1. L10 PtPd, neutral Pt-on-Pd antisite (Pt<sub>Pd</sub>), 32 atoms/cell: DFT-PBE mean radial displacement of the defect's first coordination shell (positive outward) -0.001 angstrom, largest host-atom relaxation distance 0.015 angstrom
2. TaTiSi<sub>2</sub> in R-3m, #166, neutral Ti-on-Ta antisite (Ti<sub>Ta</sub>), 28 atoms/cell: DFT-PBE mean radial displacement of the defect's first coordination shell (positive outward) -0.024 angstrom, largest host-atom relaxation distance 0.024 angstrom
3. FeN in I-4m2, #119, neutral vacant Fe site (Va<sub>Fe</sub>), (001)-oriented, in-plane biaxial strain of +2.4%, supercell size 32 atoms: DFT-PBEsol mean radial displacement of the defect's first coordination shell (positive outward) 0.280 angstrom, largest host-atom relaxation distance 0.280 angstrom
4. InScYN<sub>3</sub> in I4mm, #107, neutral vacant Sc site (Va<sub>Sc</sub>), 30 atoms/cell: DFT-r2SCAN mean radial displacement of the defect's first coordination shell (positive outward) 0.237 angstrom, largest host-atom relaxation distance 0.374 angstrom
5. GeSiC in P3m1, #156, neutral vacant Si site (Va<sub>Si</sub>) (3-fold site), 24 atoms/cell: DFT-PBEsol mean radial displacement of the defect's first coordination shell (positive outward) 0.021 angstrom, largest host-atom relaxation distance 1.926 angstrom
6. InAs, neutral As-on-In antisite (As<sub>In</sub>), 32 atoms/cell: DFT (LDA) mean radial displacement of the defect's first coordination shell (positive outward) -0.015 angstrom, largest host-atom relaxation distance 0.015 angstrom
7. NiRuGe<sub>4</sub> in R-3m, #166, neutral Ru-on-Ni antisite (Ru<sub>Ni</sub>), 24 atoms/cell: DFT-PBE mean radial displacement of the defect's first coordination shell (positive outward) 0.044 angstrom, largest host-atom relaxation distance 0.047 angstrom
8. NbTaO<sub>5</sub> in Pmm2, #25, neutral Ta-on-Nb antisite (Ta<sub>Nb</sub>), 28 atoms/cell: DFT-PBE mean radial displacement of the defect's first coordination shell (positive outward) 0.001 angstrom, largest host-atom relaxation distance 0.031 angstrom
9. Nb2CAl MAX phase in P63/mmc, neutral Nb vacancy, 32-atom cell: DFT-r2SCAN mean radial displacement of the defect's first coordination shell (positive outward) 0.005 angstrom, largest host-atom relaxation distance 0.079 angstrom
10. Mn<sub>2</sub>CoFe<sub>2</sub> in I4mm, #107, neutral vacant Co site (Va<sub>Co</sub>), 25 atoms/cell: DFT-PBEsol mean radial displacement of the defect's first coordination shell (positive outward) -0.096 angstrom, largest host-atom relaxation distance 0.100 angstrom
11. PdK<sub>2</sub>C<sub>2</sub> in P-3m1, #164, neutral vacant Pd site (Va<sub>Pd</sub>), 30 atoms/cell: DFT (LDA) mean radial displacement of the defect's first coordination shell (positive outward) 0.006 angstrom, largest host-atom relaxation distance 0.101 angstrom
12. Ge<sub>7</sub>Si<sub>3</sub> in Imm2, #44, neutral vacant Ge site (Va<sub>Ge</sub>) (site 4 of 4), 30 atoms/cell: DFT-PBEsol mean radial displacement of the defect's first coordination shell (positive outward) -0.445 angstrom, largest host-atom relaxation distance 0.504 angstrom
13. Ga<sub>5</sub>As<sub>4</sub>Sb in Cm, #8, neutral vacant Ga site (Va<sub>Ga</sub>) (site 3 of 5), 30 atoms/cell: DFT-PBEsol mean radial displacement of the defect's first coordination shell (positive outward) -0.379 angstrom, largest host-atom relaxation distance 0.417 angstrom
14. ZnF<sub>2</sub> in Pbcn, #60, neutral vacant F site (Va<sub>F</sub>), 24 atoms/cell: DFT-r2SCAN mean radial displacement of the defect's first coordination shell (positive outward) -0.077 angstrom, largest host-atom relaxation distance 0.224 angstrom
15. MoNbN<sub>2</sub> in P-6m2, #187, neutral vacant N site (Va<sub>N</sub>), 48 atoms/cell: DFT-r2SCAN mean radial displacement of the defect's first coordination shell (positive outward) -0.058 angstrom, largest host-atom relaxation distance 0.068 angstrom
16. In<sub>4</sub>Sb<sub>3</sub>As in P-43m, #215, neutral vacant As site (Va<sub>As</sub>), 32 atoms/cell: DFT-PBEsol mean radial displacement of the defect's first coordination shell (positive outward) -0.335 angstrom, largest host-atom relaxation distance 0.335 angstrom
17. HgLi in R-3m, #166, neutral vacant Hg site (Va<sub>Hg</sub>), 32 atoms/cell: DFT-PBEsol mean radial displacement of the defect's first coordination shell (positive outward) -0.039 angstrom, largest host-atom relaxation distance 0.061 angstrom
18. CoPtO<sub>2</sub> in R-3m, #166, neutral Co-on-Pt antisite (Co<sub>Pt</sub>), 28 atoms/cell: DFT-PBEsol mean radial displacement of the defect's first coordination shell (positive outward) -0.088 angstrom, largest host-atom relaxation distance 0.088 angstrom
19. TiWAl6 in C2/m, neutral W-on-Al antisite (next to 8 Al, 1 Ti and 3 W), 24-atom cell: DFT-r2SCAN mean radial displacement of the defect's first coordination shell (positive outward) -0.022 angstrom, largest host-atom relaxation distance 0.073 angstrom
20. TaYO<sub>4</sub> in I-4m2, #119, neutral vacant O site (Va<sub>O</sub>) (next to 1 Ta and 2 Y), 30 atoms/cell: DFT-r2SCAN mean radial displacement of the defect's first coordination shell (positive outward) -0.036 angstrom, largest host-atom relaxation distance 0.096 angstrom
21. Mo2GaC MAX phase in P63/mmc, neutral Mo vacancy, 32-atom cell: DFT-PBEsol mean radial displacement of the defect's first coordination shell (positive outward) -0.101 angstrom, largest host-atom relaxation distance 0.103 angstrom
22. CuAu-ordered Ga<sub>2</sub>AsSb, neutral vacant As site (Va<sub>As</sub>), (001)-oriented, in-plane biaxial strain of +2.4%, supercell size 32 atoms: DFT-PBEsol mean radial displacement of the defect's first coordination shell (positive outward) -0.372 angstrom, largest host-atom relaxation distance 0.596 angstrom
23. SnSi<sub>5</sub>C<sub>6</sub> in P3m1, #156, neutral C-on-Si antisite (C<sub>Si</sub>) (site 1 of 5), 36 atoms/cell: DFT-PBE mean radial displacement of the defect's first coordination shell (positive outward) -0.229 angstrom, largest host-atom relaxation distance 0.231 angstrom
24. Ga4AlSb5 in Cm, neutral Sb vacancy (site 5 of 5), 30-atom cell: DFT-PBE mean radial displacement of the defect's first coordination shell (positive outward) -0.318 angstrom, largest host-atom relaxation distance 0.609 angstrom